Simulation summary

- bare (110)-oriented tantalum surface, surface Ta atom (bonded to H and 10 Ta, and to Br of the adsorbate; 0.1 Å above the adsorbate-free surface's top heavy atom) beside reacted HBr (split into Br (on Ta) and H (on Ta)), adsorbed at an areal density of 0.81/nm²: r²SCAN+rVV10 (remark: other products may be lower) tantalum–hydrogen bond length 2.03 Å, smallest bonded Ta–Ta distance 2.81 Å, length of the longest tantalum–tantalum bond 3.31 Å, Ta(surface)-Br(adsorbate) bond distance 2.94 Å
- TiN(111) with a complete O monolayer at the would-be N positions and 1/3 ML of H bound to O, Ta atom (bonded to H and 5 Cl) of intact adsorbed TaCl5, adsorbed at an areal density of 1.08/nm²: r²SCAN+rVV10 (remark: an idealized termination; a bond of the surface opens) tantalum–hydrogen bond length 1.81 Å, shortest Ta–Cl bond 2.29 Å, longest Ta–Cl bond length 2.55 Å, vertical position with respect to the top non-H surface atom prior to adsorption 3.6 Å